DFT results

Calculations on orthorhombic O9 Pb3 Ti2 Zr1 [Pmm2] (+3% biaxial strain in the (010) plane) with GLLB-SC yield a harmonic average of the effective mass of holes over crystal directions of 0.681 m₀.